Simulation summary

CuScPCl (R3m, No. 160) by vdW-DF => mean Fermi velocity 1.916 10⁵ m/s, largest spin moment on one atom 0.001 μB
zircon-type ScPO4 (I4_1/amd, No. 141), -1% biaxial strain in the (001) plane by DFT-LDA => calculated smallest direct gap 5.116 eV